Q: What does HSE06@PBE give for a 2D sheet of ordered Sn$_{0.5}$Ge$_{0.5}$Se$_{1.25}$S$_{0.75}$ (biaxial in-plane strain ε = +2.4%) (remark: doubtful)?
A: The ionization potential is 6.66 eV.

Q: What does DFT-PBEsol give for NbAs in I41md (+3.6% uniaxial strain along [001], other dimensions held) (remark: doubtful: the k-mesh, or the interpolation on it, may be too coarse)?
A: The lowest optical phonon at the zone centre (negative if imaginary) is 142.1 cm⁻¹.

Task: estimate the DFT-PBEsol result for GeMg$_3$N$_6$Si$_2$ in P31m.
Answer: theoretical smallest direct gap 0.915 eV

Q: What does DFT-PBEsol give for InAlO3 in R3c?
A: The energy of formation is -2.38 eV per atom.

Q: What does SevenNet-0 (machine-learned potential) give for double perovskite strontium magnesium tungstate in I4/m (under biaxial strain of -3.6% in the (001) plane, other dimensions fixed)?
A: The energy relative to the unstrained cell is 31.67 meV/atom and the mean in-plane stress, positive in tension is -11.95 GPa.

Task: estimate the AM05 result for O$_6$Pb$_2$SnTi in P4/mmm.
Answer: hole mass (harmonic mean over directions) 0.471 m_e

Q: What does DFT-PBEsol give for CNNbW in P3m1?
A: The energy of formation is -0.52 eV per atom.

Q: What does DFT-PBEsol give for ordered CdS$_{0.5}$Te$_{0.5}$ in P3m1?
A: The density is 5.447 g/cm³, the mean distance to the nearest neighbour is 2.600 Å, the lattice constant a is 4.352 Å, the lattice constant c is 7.147 Å and the mean distance from the Cd site to its 4 nearest neighbours is 2.676 Å.

Q: What does rev-vdW-DF2 give for CrMo$_3$O$_{12}$ in Pm (same cell size and shape as WMo$_3$O$_{12}$) (remark: doubtful)?
A: The mean distance to the nearest neighbour is 1.748 Å and the mean distance from the Cr site to its 5 nearest neighbours is 1.849 Å.

Q: What does hybrid DFT (HSE06) give for a 2D sheet of NbS$_4$V (biaxial in-plane strain ε = +4%)?
A: The largest spin moment on one atom is 1.443 μB.

Task: estimate the DFT-PBEsol result for AlCuNi in Pmmm.
Answer: energy of formation 0.10 eV per atom

Task: estimate the Stillinger-Weber (force field) result for CdZnS2 in Pmc21.
Answer: bulk modulus 71 GPa